Simulation summary

## Co2Rh4Be3Al2 (I4/mmm), temperature: 1600
PET-OMat results
thermal expansion anisotropy (α_max − α_min along the cell axes) from 300 K to 1600 K in MD with a universal potential: 3.4 ×10⁻⁶ K⁻¹

## TiVSi4 (P6_422), temperature: 1600
PET-MAD results
thermal expansion anisotropy (α_max − α_min along the cell axes) from 300 K to 1600 K in MD with a universal potential: 4.1 ×10⁻⁶ K⁻¹

## ScNi2Al2Si (Pmmn), temperature: 1600
PET-MAD results
thermal expansion anisotropy (α_max − α_min along the cell axes) from 300 K to 1600 K in MD with a universal potential: 2.8 ×10⁻⁶ K⁻¹